Calculated properties

Within r²SCAN, Sn2CGe [I-42d] is found to have a volume per atom of 21.6 Å³ per atom. manganese aluminum [Pm-3m] was studied in DFT-LDA, where its volume per atom equals 12.0 Å³ per atom. ZnNiY2 [P4/mmm] was studied in optB86b-vdW, where its volume per atom equals 20.5 Å³ per atom. Within BEEF-vdW, SnPb3S4 [R-3m] (+2.4% biaxial strain in the (0001) plane) is found to have a volume per atom of 27.9 Å³ per atom.